Calculated properties

1. cubic NbV$_3$C$_4$ (niobium vanadium carbide) (Pm$\bar{3}$m, cubic): PBEsol softest optical mode frequency at q = 0 (negative if unstable) 214.5 cm-1
2. tetragonal SrYSi$_4$ (strontium yttrium silicide) (I$\bar{4}$m2, tetragonal): r2SCAN+SOC volume per atom 21.2 Å³/atom
3. antiperovskite AsMg$_3$N: PBEsol ΔE$_f$ -0.78 eV/atom
4. orthorhombic CN$_2$Ti$_2$V (Imm2, orthorhombic): r2SCAN ΔE$_f$ -1.45 eV/atom
5. Ta2Nb2CN (Pm): PBEsol softest optical mode frequency at q = 0 (negative if unstable) 133.5 cm-1, electron-phonon coupling parameter 0.406, mean free path l$_e$ of conduction electrons at room temperature 7.235 nm
6. double perovskite GeLa$_2$MgO$_6$, pressure: 10 GPa: evGW0@r2SCAN computed E$_g$^dir 7.457 eV
7. trigonal Hg$_4$STe$_3$ (P3m1, trigonal): Stillinger-Weber (force field) (remark: without LO-TO splitting) highest Γ-point phonon frequency 315 cm-1
8. rhombohedral AsCuSnTe (R3m, rhombohedral): PET-OMAD-S (machine-learned potential) ΔE$_f$ -0.06 eV/atom
9. rhombohedral Ga$_2$O$_3$ (gallium oxide) (R3m, rhombohedral), -1.5% (0001) biaxial strain, out-of-plane dimension fixed: BEEF-vdW computed E$_g$ 2.02 eV; vs observed: unstrained Ga2O3 (β, monoclinic): band gap = 4.6 eV (direct, approximate)
10. orthorhombic Ga$_2$AlIn$_4$P$_7$ (gallium aluminum indium phosphide) (Imm2, orthorhombic): PBEsol (remark: doubtful) total (electronic + ionic) dielectric constant 13.2
11. tetragonal CdCuO$_2$ (cadmium copper oxide) (I$\bar{4}$2d, tetragonal): PBEsol volume per atom 13.4 Å³/atom
12. orthorhombic BaBiInS$_5$Sr (Cmc2$_1$, orthorhombic): PBEsol volume per atom 25.4 Å³/atom
13. monoclinic SSi$_2$Te$_3$ (Cm, monoclinic): optPBE-vdW computed E$_g$ 0.63 eV
14. rocksalt InSe (Fm$\bar{3}$m, cubic), ε$_{biax}$ = +1.5% in the (001) plane: HSE06 volume per atom 25.4 Å³/atom
15. MnPtF6 (R-3), +3% uniaxial strain along [11-20], other dimensions held: AM05 largest local magnetic moment (spin contribution) 4.455 μB
16. monoclinic Se$_2$Te (C2, monoclinic), +1.6% uniaxial strain parallel to [010]: rVV10 (remark: doubtful: it relaxed to a cell whose proportions differ from the given one's by over 8%) softest optical mode frequency at q = 0 (negative if unstable) 101.2 cm-1
17. tetragonal MgTiZn intermetallic (P4/nmm, tetragonal): PBEsol softest optical mode frequency at q = 0 (negative if unstable) 104.1 cm-1
18. orthorhombic PtRuCuAl$_3$ intermetallic (Pmm2, orthorhombic): r2SCAN-L (remark: doubtful: it includes the strain energy of another functional's geometry) ΔE$_f$ -0.27 eV/atom
19. orthorhombic Pt$_2$CuLi intermetallic (Pmmm, orthorhombic): HISS+SOC density of states within about 0.2 eV of the Fermi energy 0.347 states/eV per atom, average Fermi velocity 7.534 10⁵ m/s
20. CaCu2GaAl (I-4m2): PBEsol ΔE$_f$ -0.28 eV/atom
21. tetragonal Sr$_4$PtAu intermetallic (P4/mmm, tetragonal): PBEsol ρλ perpendicular to the c-axis 23.08 10⁻¹⁶ Ω m², Poisson's ratio from the Hill-averaged bulk and shear moduli 0.364, polycrystalline longitudinal sound velocity 2.692 km s⁻¹, transverse acoustic velocity v$_T$ in polycrystalline form 1.246 km s⁻¹, elastic-constant Debye temperature T$_D$ 129.3 K
22. tetragonal Cu$_2$IrZn intermetallic (P4/mmm, tetragonal): SevenNet-0 (machine-learned potential) Voigt–Reuss–Hill shear modulus 35.69 GPa, Young's modulus (Voigt–Reuss–Hill average) 99.69 GPa, elastic modulus C$_{11}$ 186.9 GPa, elastic modulus C$_{12}$ 170.9 GPa, elastic modulus C$_{13}$ 135.0 GPa, elastic modulus C$_{33}$ 194.7 GPa
23. rhombohedral CdGeIn$_2$O$_6$ (R$\bar{3}$, rhombohedral), fixed CdIn$_2$SnO$_6$ cell: HSE06 computed E$_g$^dir 2.053 eV
24. chalcopyrite AgAlSe$_2$ (I$\bar{4}$2d, tetragonal), -1% uniaxial strain parallel to [001]: r2SCAN mean transverse strain ε$_{trans}$ 0.393 %